Formula & Symmetry & System & Theory & Remark & Result \\
\hline
BaAgPSe₃ & P2₁/m, no. 11 & - & DFT-r2SCAN & - & mean distance from the P site to its 6 nearest neighbours 2.753 Å \\
ordered Sn₀.₆Ge₀.₄S₂ & P3̄m1, no. 164 & -2.4% biaxial strain parallel to (0001) & r²SCAN+rVV10 & - & computed band gap 0.9 eV \\
CaRh₃GaGe & P6̄m2, no. 187 & - & DFT-r2SCAN & - & density of states within about 0.2 eV of the Fermi level 0.449 states/eV per atom; Drude plasma energy (mean over directions) 5.646 eV; Drude plasma energy (in the basal plane) 3.079 eV; Drude plasma energy (along c) 8.756 eV; resistivity times mean free path, ρλ (mean over directions) 11.71 10⁻¹⁶ Ω m²; resistivity times mean free path, ρλ (in the basal plane) 30.33 10⁻¹⁶ Ω m² \\
BeAg₂GeS₄ & I4̄, no. 82 & strained +1.12% in shear between [110] and [001] & r²SCAN+D3(BJ)-ATM & - & mean electronic relative permittivity 6.452; long-wavelength refractive index (mean over directions) 2.540 \\
LaY₃Sb₂Se₂ & Pm, no. 6 & - & DFT-PBEsol & - & density of states within about 0.2 eV of the Fermi level 0.412 states/eV per atom \\
MgScPtAg & F-43m & - & DFT-PBEsol & - & energy of formation -0.7 eV per atom \\
CuAgGe₄P₆ & Cm, no. 8 & - & HSEsol & - & energy of mixing from CuGe2P3 and AgGe2P3 in the Imm2 structure 7.709 meV/atom \\
AgSn & Cmcm, no. 63 & - & BLYP & - & density of states within about 0.2 eV of the Fermi level 0.360 states/eV per atom; Drude plasma energy (mean over directions) 7.444 eV; resistivity times mean free path, ρλ (mean over directions) 10.66 10⁻¹⁶ Ω m² \\
BaSrCaF6 & Imm2 & - & DFT-PBEsol & - & energy of formation -3.9 eV per atom \\
CrNi₃S₄ & P4̄3m, no. 215 & - & BEEF-vdW & - & density of states within about 0.2 eV of the Fermi level 1.124 states/eV per atom \\
MgPtPd₂ & P4/mmm, no. 123 & - & DFT-r2SCAN & - & density of states within about 0.2 eV of the Fermi level 0.929 states/eV per atom; mean Fermi velocity 3.880 10⁵ m/s \\
ordered Sr₀.₅Ca₀.₅S & R3̄m, no. 166 & +3% biaxial strain parallel to (101̄0) & PET-MAD-S 1.6 (machine-learned potential) & - & energy relative to the unstrained cell 15.38 meV/atom; mean in-plane stress, positive in tension 3.094 GPa \\
Sn₄Ge₇Si & P3m1, no. 156 & - & DFT-HSE06 & - & volume 27 Å³ per atom \\
Cu2ZnGeTe4 & I-4 & -1% uniaxial strain along [100] & DFT-r2SCAN & - & volume 27 Å³ per atom \\
TiTaMnNi & F4̄3m, no. 216 & - & DFT-PBEsol & - & lowest optical phonon at the zone centre (negative if imaginary) 175.4 cm⁻¹ \\
TiMoSi4 & C2/m & - & vdW-DF-C09 & doubtful: it includes the strain energy of another functional's geometry & energy of formation -0.5 eV per atom \\
Sn3Ge6Si & R3m & - & r²SCAN+rVV10 & - & energy of formation 0.1 eV per atom \\
ordered Ti₂BiSb₂.₅As₀.₅ & Amm2, no. 38 & +2.4% biaxial strain in (010), no Poisson relaxation & DFT-r2SCAN & - & density of states within about 0.4 eV of the Fermi level 0.428 states/eV per atom; energy relative to the unstrained cell 16.03 meV/atom; mean in-plane stress, positive in tension 4.598 GPa \\
Ag₂HgSiS₄ & I4̄2m, no. 121 & - & DFT-PBEsol & without LO-TO splitting & top optical phonon 496 cm⁻¹ \\
V3Mo2 & R-3m & at 6 GPa & DFT-r2SCAN & - & volume 14 Å³ per atom \\
La6Sc2SO & Fm-3m & - & DFT-PBEsol & - & volume 29 Å³ per atom \\
BeIn₂SnAs₂P₂ & C2, no. 5 & under an applied pressure of 1 GPa & DFT-PBEsol & - & volume 23 Å³ per atom \\
Sr₂FeAuO₆ & R3̄, no. 148 & - & DFT-r2SCAN & not the ground state; doubtful & bulk modulus 160 GPa \\
CaAu2GeS2Se2 & C2 & - & DFT-PBEsol & - & lowest optical phonon at the zone centre (negative if imaginary) 25.07 cm⁻¹ \\
ordered Cd₀.₅Zn₀.₅S₀.₇₅Se₀.₂₅ & Cmm2, no. 35 & - & BEEF-vdW & - & lowest optical phonon at the zone centre (negative if imaginary) 48.95 cm⁻¹ \\
Rb₃O₄F & I4/mmm, no. 139 & - & SevenNet-l3i5 (machine-learned potential) & - & elastic constant C44 7.98 GPa; Poisson's ratio (Hill average) 0.266; longitudinal speed of sound in a polycrystal 3.231 km/s; transverse speed of sound in a polycrystal 1.824 km/s; elastic Debye temperature 216.3 K \\
Sc4Pb3Ge & Cm & - & PET-OMAD-S (machine-learned potential) & - & shear modulus (Hill average) 27.78 GPa; Young's modulus (Hill average) 73.61 GPa; highest zone-centre vibration of the computed cell 226.7 cm⁻¹; energy of mixing from ScPb and ScGe in the Cmcm structure 61.91 meV/atom; Poisson's ratio (Hill average) 0.325; longitudinal speed of sound in a polycrystal 3.688 km/s \\
Y₂Pt₃AuAl₂ & P3m1, no. 156 & - & DFT-r2SCAN & - & density 11.08 g/cm³; mean distance to the nearest neighbour 2.697 Å; lattice constant a 4.356 Å; lattice constant c 9.246 Å; mean distance from the Au site to its 11 nearest neighbours 2.910 Å \\
TaRh₂ & Cmmm, no. 65 & - & DFT-HSE06 & without LO-TO splitting & top optical phonon 246 cm⁻¹ \\
Cu₂GeS₂Se & Imm2, no. 44 & +0.5% biaxial strain parallel to (001) & HISS & - & energy relative to the unstrained cell 0.297 meV/atom; mean in-plane stress, positive in tension 0.490 GPa \\
AlGa₃N₃P & Cm, no. 8 & - & DFT-HSE06 & - & computed band gap 0.5 eV \\
NaPt₂Te₃ & R3̄m, no. 166 & - & DFT-HSE06 & - & volume 28 Å³ per atom \\